DFT results

| Crystal | Case | Method | Shortest F–Be bond length, q = +1 [Å] | Fluorine displacement from the lattice site in the +1 charge state [Å] | Shortest F–Be bond length, q = -1 [Å] | Fluorine displacement from the lattice site in the -1 charge state [Å] |
|---|---|---|---|---|---|---|
| α-beryllium monoxide | fluorine at the oxygen position (F$_\text{O}$) | hybrid DFT (HSE06) | 1.80 | 0.01 | 1.49 | 0.80 |